## underdense amorphous InGaZnO₄ of density 5.24 g/cm³, Zn atom (neighbours O at 1.90, 1.92 and 1.93 Å; H at 1.79 Å; nearest metal In at 2.94 Å; 1.79 Å from the defect) at interstitial H (charge -1; as H on metal; nearest metals Zn at 1.8 Å, In at 1.9 Å, In at 2.8 Å, Ga at 2.8 Å and In at 3.1 Å)
r2SCAN results
remark: such values missed their lab check; a learned potential made the glass; usually not the lowest form at this charge
⁶⁷Zn quadrupolar coupling constant C_Q: 29.5 MHz
electric-field-gradient (EFG) asymmetry η: 0.42

## 3-atom Ir nucleus on low-cristobalite SiO₂(101) carrying 4.9 Si-H surface species per nm², energetically lowest form found, including reactive binding to the surface
PBEsol results
remark: the same calculation in r2SCAN+rVV10 missed its lab check; may include a change of the surface itself; it reacts with the surface, and a lower structure may well be missing
energy gain per atom on clustering of isolated adatoms (positive if clustering is favourable): 1.76 eV